Simulation summary

| crystal | symmetry | case | functional | remark | result |
|---|---|---|---|---|---|
| a-InGaZnO4 (cooling rate 3 K/ps) | - | O atom (neighbours Ga at 1.82 Å (which has 4 O), Ga at 2.07 Å (4 O), In at 2.12 Å (6 O); 3.53 Å from the defect) at an O vacancy holding one H (charge -1; as H on metal; the missing O was bonded to 1 In, 1 Ga and 2 Zn; nearest metals Zn at 1.3 Å, Ga at 1.9 Å, Zn at 1.9 Å, In at 2.6 Å and Ga at 3.2 Å) | LAK ΔSCF on r2SCAN geometries | not checked against measurements; a learned potential made the glass; it may ionize in a larger cell; metals trap two of the electrons, and in HSE06 such forms are almost never as stable as charge +1; without the cell's charged background, about 0.2 eV higher per unit of positive charge | core-level O 1s binding-energy shift (relative to its element's mean in the defect-free film) -0.48 eV |
| otherwise H-covered Ge(001)-2×1 | - | reaction AlCl3(g) → AlCl2* + Cl* (dissociative adsorption) at the two atoms of one dimer (bare Ge and bare Ge), 2.56 nm² cell | HSE06-D3(BJ)//r2SCAN+rVV10 with a ωB97M-V cluster correction | r2SCAN+rVV10 missed its lab check on barriers; no saddle was found | activation barrier (from the adsorbed state) 0.42 eV |
| non-crystalline In–Ga–Zn oxide with [In]:[Ga]:[Zn] = 1:4:1 | - | O atom (neighbours Ga at 1.88 Å (which has 4 O), Ga at 1.92 Å (4 O), Ga at 1.95 Å (5 O); 2.45 Å from the defect) at an O vacancy holding one H (charge -1; as H on metal; the missing O was bonded to 2 Ga and 1 Zn; nearest metals Ga at 1.3 Å, Ga at 1.7 Å, Zn at 2.1 Å, Ga at 3.0 Å and Ga at 3.5 Å) | r2SCAN ΔSCF | not checked against measurements; a learned potential made the glass; metals trap two of the electrons, and in HSE06 such forms are almost never as stable as charge +1; without the cell's charged background, about 0.2 eV higher per unit of positive charge | core-level O 1s binding-energy shift (relative to its element's mean in the defect-free film) 0.62 eV |
| wurtzite ZnO | P63mc | interstitial Ni, charge +2, 2 unpaired electrons, no free-carrier scattering, 1e20 defects/cm³ | r2SCAN + T-matrix and Boltzmann transport | this method missed its lab check on dopants that give free carriers; the defect's scattering is probably a little low; leaves out scattering by the defect's spin or reorientation | mean phonon-defect scattering rate from the force-constant change alone (1.5 THz) 4.6 ns⁻¹; mean phonon-defect scattering rate from the force-constant change alone (2 THz) 58 ns⁻¹; mean phonon-defect scattering rate from the force-constant change alone (3 THz) 78 ns⁻¹; mean phonon-defect scattering rate from the force-constant change alone (4 THz) 95 ns⁻¹ |
| an O vacancy near the interface of orthorhombic Hf0.5Zr0.5O2(100) on amorphous Al2O3 | - | 5.1 Å into the amorphous Al2O3 from interface 1, at a site bonded to 3 Al | HISS | one site in one model; a metastable level in HSE06; the same calculation in HSE06 missed its lab check | transition level above valence band of orthorhombic Hf0.5Zr0.5O2 (+1/0) 5.22 eV |
| monoclinic HfO2 | No. 14 | N–Zr complex (N_O–Zr_Hf), charge -1, on the O site with 4 Hf at 2.14 to 2.25 Å, atom: Zr with 6 O at 2.06 to 2.28 Å and 1 N at 2.17 Å, part of the defect | r2SCAN ΔSCF | such values missed their lab check, which had only other elements | core-level Zr 3d binding-energy shift (relative to Zr on Hf's site at charge 0) -0.70 eV; initial-state part of the Zr 3d shift (relative to Zr on Hf's site at charge 0) -0.57 eV; final-state (screening) part of the Zr 3d shift (relative to Zr on Hf's site at charge 0) -0.13 eV |
| bare anatase TiO2(101) | - | C atom (bonded to 3 H and Si; one of 3 alike) of intact adsorbed SiHMe3, coverage 0.86 per nm² | HSE06 ΔSCF on r2SCAN+rVV10 geometries | its lab check passed, but had no case like this | core-level C 1s binding energy (from the vacuum level of the adsorbate-free surface, calibrated to one measured line) 289.73 eV |
| Zn2SnO4 (P4122) with a 3.12% In fraction on the Zn sublattice (7.7×10²⁰ cm⁻³) | - | ordered neutral dopants, site CN = 6 (O neighbors), undoped-host lattice (r2SCAN), site sym. 2, w/o SOC | LAK on r2SCAN geometries | the same calculation in HSE06 missed its lab check; another form is close in energy, and other methods may prefer it | rise of the absorption edge (undoped host with as many electrons in rigid bands) 0.942 eV; optical effective mass (undoped host with as many electrons in rigid bands) 0.400 m_e; unscreened plasma energy (undoped host with as many electrons in rigid bands) 1.63 eV |
| TiSi2 | Fddd | Cd on Si's site | DFT-r2SCAN | - | Bader charge of Cd -0.23 e; magnetic moment of Cd 0 μB; relaxation volume 10.8 Å³; shortest Cd-Si distance 2.64 Å; shortest Cd-Ti distance 2.67 Å |
| dissociation of adsorbed O2 into 2 adsorbed O on Ir(211) precovered with 1.6 MeCp per nm² | - | in-plane cell area 1.82 nm² | rev-vdW-DF2 | not checked against measurements; an adsorbed state may be short-lived | reaction energy (each species adsorbed separately) -2.63 eV |
| reactant complex of the gas-phase reaction Hf(N(CH3)2)3Cp + Si(NH2)4 → Hf(N(CH3)2)2(NH2)Cp + Si(NH2)3(N(CH3)2) | - | singlet; second reactant: a molecular model of an amino group; surface modeled: silicon nitride | ωB97X-D3(BJ) | - | entropy at 298 K and 1 bar relative to the separated reactants -175.0 J/(mol K); total Hirshfeld charge on the first reactant's atoms 0.00 e |
| ordered Hf0.5Zr0.5O2 | No. 7 | W–vacancy complex (W_Hf–V_O), polar orthorhombic phase, Hf and Zr in alternate (001) planes, charge -2, on the O site with 2 Zr at 2.04 to 2.16 Å and 1 Hf at 2.13 Å, atom: Zr with 6 O at 2.19 to 2.50 Å and 1 W at 2.70 Å, 1.8 Å from the defect | HSE06 ΔSCF on r2SCAN geometries | such values missed their lab check, which had only other elements; less sure, as charge may have moved towards the hole | core-level Zr 3d binding-energy shift (relative to the perfect crystal) -2.29 eV |
| wurtzite GaN | P63mc | Zn on Ga's site next to a vacancy of Ga, charge -1, spin 3/2, about C1 symmetry, nucleus: Ga with 4 N at 1.93 to 1.95 Å, 3.86 Å from the atom with the most spin | PBEsol on HSE06 geometries | - | quadrupole coupling eQVzz/h of ⁶⁹Ga 10.6 MHz; net spin on the atom (in its Voronoi cell) -0.001 electrons |
| SiCH2CHCH2* dissociation to CH2CHCH2* and Si* on CoSi2(110) with mixed Co/Si termination | - | - | r2SCAN+rVV10//rev-vdW-DF2 | the same calculation in rev-vdW-DF2 missed its lab check | activation barrier from the adsorbed reactant 1.05 eV |
| clean Ta(110) | - | surface Ta atom (bonded to H and 10 Ta; level with the adsorbate-free surface's top heavy atom; one of 2 alike) beside the adsorbed product of the step SiH4 → SiH3* + H*, at a coverage of 0.81/nm² | r2SCAN on r2SCAN+rVV10 geometries | the product may have lower forms | Bader charge of Ta (ground state) 0.09 e; Bader charge of Ta (with the core hole, counting its charge) -0.62 e; range of the initial-state Ta 4f7/2 shifts over the like atoms (highest less lowest) 0.25 eV |
| 3C-SiC | No. 216 | P–H complex (P_Si–H_i), 3C polytype, charge +1, spin 1/2, about C3v symmetry, nucleus: H with 1 C at 1.09 Å and 1 P at 1.72 Å, part of the defect, 1.72 Å from the atom with the most spin | DFT-HSE06 | this charge is never the stable one | isotropic ¹H hyperfine coupling a -16.5 MHz; axial ¹H hyperfine coupling b (A∥ = a + 2b) 14.5 MHz; net spin on the atom (in its Voronoi cell) 0.043 electrons; net s spin on the atom (in its PAW sphere) -0.004 electrons; net p spin on the atom (in its PAW sphere) 0.008 electrons |
| α-quartz GeO2 | P3121 | vacancy of Ge, net spin 1 μB at charge -1 and 0 μB at charge -2, in a metastable form at charge -1 | DD-r2SCAN + one-dimensional multiphonon theory with HSE06 coupling | one charge is never the lowest (negative U); the carrier changes its orbital on the way; one vibration describes it poorly; such values missed their lab check badly, and real capture can be far faster | direct multiphonon capture cross-section at 300 K (electron capture at charge -1) 3.3e-24 cm² |
| ZrO2 on SiO2 (both amorphous) | - | Zr atom (bonded to 7 O at 1.96 to 2.46 Å; 2.7 Å from the defect's centre; 0.9 Å into the amorphous ZrO2 from the interface) at an O vacancy (charge +2; 2.8 Å into the amorphous ZrO2 from the interface) in a stack | HSE06 ΔSCF | atoms' shifts narrowly missed their lab check; one small model of the interface; includes a wider rearrangement of the stack; atoms move off their sites | core-level Zr 3d binding-energy shift (relative to the mean line inside the amorphous ZrO2 without the defect) 0.90 eV |
| reaction SiHCl3* → SiHCl2* + Cl* on Si-terminated MnP-type RhSi(011) (axes b < a < c) precovered with 3.8 CH2CHCH2 per nm² | - | in-plane cell area 1.58 nm² | rev-vdW-DF2 | this method missed its lab check on clean surfaces' barriers; the layer has a lower arrangement that the search missed; the layer rearranges into a higher form than its reference, and a lower one may exist; any barrier to entering the layer is left out; the saddle is mainly another motion than the bond's breaking; further bonds break past the saddle | energy of the transition state relative to the gas-phase reactant 0.09 eV |
| C | No. 227 | Al-vacancy complex (Al_C–V_C), charge +1, atom: C with 4 C at 1.51 to 1.55 Å, 2.7 Å from the defect | r2SCAN ΔSCF | such values missed their lab check; one k-point can split like atoms by about 0.3 eV; less sure, as charge may have moved towards the hole | core-level C 1s binding-energy shift (relative to the perfect crystal) 0.53 eV; final-state (screening) part of the C 1s shift (relative to the perfect crystal) -0.14 eV |
| α-quartz SiO2(10-10) with 7.6 vicinal silanols per nm² | - | ordered monolayer of the aminosilane C12H29NSi (O-H* + R-SiMe2(NMe2) → O-SiMe2R* + HNMe2, R = octyl), packing density 2.55 molecules/nm², 2 per supercell | rev-vdW-DF2 | this kind of calculation missed its lab check | monolayer thickness (from the uncoated surface's top atom to the molecules', not counting H) 8.1 Å |
| hydrogen at a Σ7 (321)[-111] symmetrical tilt grain boundary in body-centered cubic tungsten | - | interstitial, 1.06 solute atoms/nm² | LAK + Landauer transport | the same calculation in r2SCAN missed its lab check on pure metals' clean boundaries; may not be converged | specific resistance added to the clean boundary's -0.040 fΩ m²; specific resistance 1.33 fΩ m²; mean electron reflection probability 49.1 %; Landauer conductance per area 0.3692 ×10¹⁵ S/m² |
| In-Zn-O in the amorphous phase (In:Zn at. ratio 2:1) | - | O atom (bonded to 3 In and 1 Zn; 3.97 Å from the defect) at an O vacancy holding one H (charge +1; as H on metal; the missing O was bonded to 3 In and 1 Zn; nearest metals In at 1.9 Å, In at 2.3 Å, In at 2.3 Å, Zn at 2.7 Å and In at 3.3 Å) | DFT-r2SCAN | such values missed their lab check; a learned potential made the glass; the sign means little, as η is near 1 | quadrupole coupling C_Q of ¹⁷O 2.00 MHz; field-gradient asymmetry η 0.90 |
| gaseous AlCl2(NC4H8) | - | name: dichloro(pyrrolidino)aluminium | G0W0@ωB97X-D3(BJ)//ωB97X-D3(BJ) | not checked against measurements | binding energy of occupied level 2 (counted from the highest, with levels of like energy grouped) 11.8 eV; binding energy of occupied level 3 (counted from the highest, with levels of like energy grouped) 12.0 eV; binding energy of occupied level 4 (counted from the highest, with levels of like energy grouped) 12.1 eV; binding energy of occupied level 5 (counted from the highest, with levels of like energy grouped) 12.1 eV; binding energy of occupied level 6 (counted from the highest, with levels of like energy grouped) 12.3 eV; binding energy of occupied level 7 (counted from the highest, with levels of like energy grouped) 12.5 eV |